Task: estimate the r²SCAN with spin–orbit coupling result for La2BiInO7 [Imma].
Answer: ni at 900 K 1.6e+16 per cm³